First-principles data

We ran WC on the (001) surface of TlCdBr3 (space group Pnma) (22.8 Å film) (remark: doubtful: it includes the strain energy of another functional's geometry) and found that its surface energy per unit area is 0.12 J/m². When NbWGeSi3 (space group P4mm) is calculated with DFT-PBEsol, the electronic density of states near the Fermi level (within about 0.4 eV) is 0.254 states/eV per atom. We ran DFT-PBEsol on a neutral vacancy on the nitrogen sublattice (site 3 of 3) in Hf3Zr2C2N3 (space group I4mm) (50-atom cell, from the pure elements) and found that its energy of formation is 3.45 eV. We ran HISS on hexagonal perovskite RbCoCl3(11-20) (space group P63/mmc) (13.8 Å film) and found that its highest spin magnetic moment among all atomic sites is 2.744 μ_B. When Cd4ZnS4Se(100) (space group Imm2) (8.1 Å film) is calculated with DFT-PBEsol, the surface energy per unit area is 0.40 J/m². We ran DFT (r2SCAN) on CoCrO4 (space group Cmcm) and found that its electronic density of states near the Fermi level (within about 0.4 eV) is 0.266 states/eV per atom, its DOS spin polarization near EF is 97.25 % and its highest spin magnetic moment among all atomic sites is 0.833 μ_B. When neutral rhodium on the palladium site in Sc4Rh2PdZn (space group R-3m) (32-atom cell) is calculated with hybrid DFT (HSE06), the electronic density of states near the Fermi level (within about 0.4 eV) is 0.430 states/eV per atom. We ran DFT-PBEsol on BaHfAs2(11-20) (space group R-3m) (6.0 Å film) and found that its surface energy per unit area is 0.97 J/m².